Within r²SCAN, migration of the Au interstitial in Al1 C1 Ti2 (P6_3/mmc) is found to have a Bader charge of Au (in the lowest state) of -2.96 e, a magnetic moment of Au (in the lowest state) of 0 μB, a relaxation volume (in the lowest state) of 15.4 Å³, a shortest Au-Al distance (in the lowest state) of 2.35 Å and a shortest Au-Ti distance (in the lowest state) of 2.87 Å. Y at Hf's lattice site in an m-HfO2(010) stack between TiN(001) electrodes, excess O 7.5 nm⁻² (within the monoclinic HfO2 layer, d = 3.1 Å from the electrode's outermost plane, interface 1, 7 O neighbours, 9.4×10¹³ cm^-2) was studied in LAK (remark: one site in one model; includes a wider rearrangement of the stack; not checked against measurements), where its formation energy at the electrode's Fermi level (against hcp Y and hcp Hf) equals 0.70 eV. A surface O atom (bonded to 2 Hf, and to Al of the adsorbate; 0.7 Å below the adsorbate-free surface's top heavy atom) beside the adsorbed product of the step O-AlMe(OiPr)* + H2O → O-Al(OH)(OiPr)* + CH4 (earlier: AlMe2(OiPr) monomer binds at O-H and loses Me as CH4) on OH-terminated m-HfO2(-111) (terminal OH: 2.3 nm⁻², bridging OH: 2.3 nm⁻²) (at a coverage of 0.76/nm²) was studied in r2SCAN ΔSCF on r2SCAN+rVV10 geometries (remark: its lab check passed, but had no case like this; the product may have lower forms), where its core-level O 1s binding energy (from the vacuum level of the adsorbate-free surface, calibrated to one measured line) equals 535.26 eV, its core-level O 1s binding-energy shift (relative to the substrate's own line) equals 0.06 eV, its initial-state part of the O 1s shift (relative to the substrate's own line) equals -0.51 eV and its final-state (screening) part of the O 1s shift (relative to the substrate's own line) equals 0.57 eV. An O atom (bonded to 3 Al at 1.74 to 1.85 Å; 2.4 Å from the defect's centre; 3.0 Å into the amorphous Al2O3 from the interface) at an O vacancy (charge 0; 2.0 Å into the amorphous Al2O3 from the interface) in a stack of ZrO2 on Al2O3 (both amorphous) was studied in HSE06 (remark: one small model of the interface), where its intrinsic-atomic-orbital (IAO) charge of O (ground state) equals -0.90 e. polar orthorhombic (Pca21) HfO2 with Nd on 6.25% of the cation sites and compensating vacancies on 1.56% of the O sites (epitaxially strained to the (001) plane of the polar phase at 0% biaxial strain, in its own lowest-energy orientation, single Hf30Nd2O63 SQS) was studied in HSE06 on r2SCAN+rVV10 geometries (remark: not checked against measurements; 4f levels left out), where its highest filled level relative to the polar Pca21 film's (aligned at the anions) equals 0.00 eV and its lowest empty level relative to the polar Pca21 film's (aligned at the anions) equals 0.00 eV. Within RPBE, a single W adatom on Cu(100) with Pd in a quarter of its top layer (remark: the same calculation in r2SCAN+rVV10 missed its lab check on metal adatoms; functionals disagree on its spin; the added element's arrangement is assumed) is found to have an adsorption energy from the free atom (negative if bound) of -3.128 eV. BCl3 on the GaN(0001) surface with three F atoms per four top-layer Ga (0.95 intact molecules per nm²) was studied in ωB97M-V//r2SCAN+rVV10 (remark: not checked against measurements; the slab has an unscreened polarization field; a bond of the surface opens), where its adsorption energy (negative if bound) equals -1.95 eV. An O atom (neighbours Zn at 1.83 Å (which has 3 O), Zn at 1.96 Å (4 O), Zn at 2.02 Å (4 O), In at 2.40 Å (6 O); 2.82 Å from the defect) at an O vacancy (charge +2; the missing O was bonded to 1 Ga and 3 Zn; nearest metals Zn at 2.2 Å, Ga at 2.2 Å, Zn at 2.2 Å, Zn at 2.6 Å and Ga at 3.2 Å) in amorphous In-Ga-Zn-O (In:Ga:Zn = 2:1:3) was studied in r2SCAN ΔSCF (remark: not checked against measurements; a learned potential made the glass; includes a lasting rearrangement of the glass; without the cell's charged background, about 0.2 eV higher per unit of positive charge), where its core-level O 1s binding-energy shift (relative to its element's mean in the defect-free film) equals 0.64 eV. Ce-doped antipolar orthorhombic Pbca HfO2 with 6.25% of the cation sites occupied by Ce (epitaxially strained to the (001) plane of the polar phase at +3% biaxial strain, in its own lowest-energy orientation, single Hf30Ce2O64 SQS) was studied in HSE06 on r2SCAN+rVV10 geometries (remark: not checked against measurements), where its energy relative to the polar Pca21 film equals -8.3 meV per formula unit. An O atom (bonded to 3 In and 1 Ga; 3.84 Å from the defect) at an O vacancy holding two H (charge +2; as one H on metal and a hydroxyl; the missing O was bonded to 4 In; nearest metals In at 2.1 Å, In at 2.2 Å, In at 2.5 Å, In at 2.6 Å and Ga at 3.6 Å) in amorphous indium gallium oxide with an atomic In:Ga ratio of 2:1 was studied in r²SCAN (remark: not checked against measurements; a learned potential made the glass; without the cell's charged background, about 0.2 eV higher per unit of positive charge; with the core hole its sign may differ), where its initial-state O 1s binding-energy shift (relative to its element's mean in the defect-free film) equals -0.07 eV and its initial-state O 1s binding-energy shift (relative to the same atom without the defect) equals 0.02 eV. Si at the Σ19 (116)[1-10] symmetric tilt grain boundary in bcc W (substituting for W, 3.23 solute atoms per nm²) was studied in r²SCAN, where its shortest Si-W distance equals 2.51 Å, its Bader charge of the Si solute equals -0.54 e and its expansion normal to the boundary, relative to the clean one equals -0.27 Å. Within HSE06, an O vacancy with 2 H atoms added near the interface between orthorhombic Hf0.5Zr0.5O2(100) and amorphous SiO2 (1.9 Å from interface 1 on the amorphous SiO2 side) (remark: one site in one model; the passivant doesn't stay bonded at the defect) is found to have a net spin moment (charge state -1) of 1 μB and a largest Hirshfeld spin of one atom, on Zr (charge state -1) of 0.59 μB. Within HSE06 ΔSCF on r2SCAN geometries, a substitutional P dopant paired with a substitutional Ga dopant in diamond-cubic Ge (at the measured lattice, charge 0, atom: P with 3 Ge at 2.40 Å and 1 Ga at 2.41 Å, part of the defect) (remark: such values missed their lab check, which had only other elements; one k-point can split like atoms by about 0.3 eV) is found to have a core-level P 2p binding-energy shift (relative to P on Ge's site at charge +1) of -0.49 eV. Within r2SCAN + one-dimensional multiphonon theory with HSE06 coupling, the F interstitial in alpha-quartz SiO2 (P3_221) (total spin moment of 1 μB in the 0 charge state and 0 μB in the -1 charge state) (remark: from an extrapolated curve; near or past the s-wave limit, so it only shows fast capture; depends on where the coupling is taken; such values missed their lab check badly, and real capture can be far faster) is found to have a direct multiphonon capture cross-section at 300 K (hole capture at charge -1) of 3e-13 cm². Within r²SCAN, a substitutional Si impurity at the O site in bixbyite La2O3 is found to have a unpaired electrons (charge -2) of 0.0. Within PBEsol, monoclinic (P21/c) HfO2 with Y on 6.25% of the cation sites and H on 3.12% of the anion sites (stress-free, one quasi-random Hf30Y2O62H2 cell) (remark: not checked against measurements) is found to have a mean optical permittivity of 4.91. Within r2SCAN-D4//ωB97X-D3(BJ), the gas-phase protolysis Ti(OH)2I2 + H2O → Ti(OH)3I + HI (remark: the same calculation in ωB97M-V missed its lab check on transition metals' reaction enthalpies) is found to have a reaction enthalpy at 298 K of 9.3 kJ/mol. Within B3LYP-D4/C-PCM with 12 explicit outer waters, [WO2(C6H4NO2)(OH)2]⁻ dissolved in water (octahedral, singlet, ligand bound by 1 carboxyl O and 1 ring N; ligand, in any protonation state: picolinate) is found to have a mean bond length from W to the ligand's carboxyl O of 2.174 Å, a mean bond length from W to the ligand's ring N of 2.370 Å, a mean bond length from W to oxo of 1.760 Å, a mean bond length from W to hydroxide of 1.941 Å, a number of hydrogen bonds donated to the outer waters of 2 and a number of hydrogen bonds accepted from the outer waters of 6. Within LAK ΔSCF on r2SCAN geometries, a Ga atom (neighbours O at 1.86, 1.91, 2.10 and 2.22 Å; H at 1.55 Å; nearest metal Ga at 2.90 Å; 1.55 Å from the defect) at an O vacancy holding two H (charge +2; as one H on metal and a hydroxyl; the missing O was bonded to 2 In and 1 Ga; nearest metals Ga at 1.9 Å, In at 2.7 Å, Ga at 3.0 Å, Ga at 3.2 Å and In at 3.4 Å) in amorphous indium gallium oxide with an atomic In:Ga ratio of 1:2 (remark: not checked against measurements; a learned potential made the glass; without the cell's charged background, about 0.2 eV higher per unit of positive charge) is found to have a core-level Ga 2p binding-energy shift (relative to its element's mean in the defect-free film) of 0.22 eV. Within r²SCAN, migration of the Co interstitial in N1 Ta1 (P-62m) is found to have a Bader charge of Co (at the transition state) of -0.19 e, a magnetic moment of Co (at the transition state) of 0 μB, a relaxation volume (at the transition state) of 13.2 Å³, a shortest Co-N distance (at the transition state) of 1.88 Å and a shortest Co-Ta distance (at the transition state) of 2.06 Å. Within DD-PBE0 on HSE06 geometries, Ir on Si's site in 3C-SiC (F-43m) (3C polytype, charge 0, spin 1/2, about Cs symmetry, nucleus: C with 4 Si at 1.88 to 1.89 Å, 4.77 Å from the atom with the most spin, mean of 2 alike, the 4th highest in isotropic coupling's size of 4 such) (remark: probably depends on the cell's size) is found to have an isotropic ¹³C hyperfine coupling a of 11.1 MHz, an axial ¹³C hyperfine coupling b (A∥ = a + 2b) of 0.63 MHz and a net spin on the atom (in its Voronoi cell) of 0.007 electrons. An O atom (bonded to 3 In and 1 Zn; 3.05 Å from the defect) at an O vacancy (charge 0; the missing O was bonded to 3 In; nearest metals In at 1.6 Å, In at 1.9 Å, In at 2.1 Å, In at 3.6 Å and In at 3.6 Å) in amorphous indium zinc oxide with an atomic In:Zn ratio of 5:1 was studied in r²SCAN (remark: such values missed their lab check; a learned potential made the glass), where its quadrupole coupling C_Q of ¹⁷O equals 2.04 MHz and its field-gradient asymmetry η equals 0.55. Within r²SCAN, a substitutional Na impurity at the Al site in wurtzite AlN (total spin moment of 2 μB in the +2 charge state and 3 μB in the +1 charge state) (remark: the spin is unsure; may be a broken-symmetry spin state; one charge would lose its carrier to a band) is found to have a mass-weighted displacement ΔQ between the charge states (+2/+1) of 0.61 amu^½ Å and a largest displacement of an atom between the charge states (+2/+1) of 0.05 Å. solid La(C12H24N3)3 (C12H24N3 has SMILES CC(C)N=C([N-]C(C)C)N1CCCCC1) (molecular crystal, P-1 symmetry, primitive-cell Z = 2, hypothetical structure with the Ce analogue as template) was studied in rev-vdW-DF2, where its mean La-N bond length equals 2.533 Å, its shortest intermolecular H-H contact equals 2.18 Å, its shortest intermolecular C-H contact equals 2.84 Å and its shortest intermolecular C-C contact equals 3.53 Å.